DFT results

## monoclinic Br6GeK2 (P2_1/c)
PET-OMat-S (machine-learned potential) results
G_H: 3.70 GPa
Young's modulus (Voigt–Reuss–Hill average): 9.65 GPa
energy difference ΔE with respect to the P4/mnc phase: -4.16 meV atom⁻¹
Poisson's ratio from the Hill-averaged bulk and shear moduli: 0.304
longitudinal acoustic velocity (polycrystalline average): 1.966 km/s
speed of sound (shear waves, polycrystal): 1.044 km/s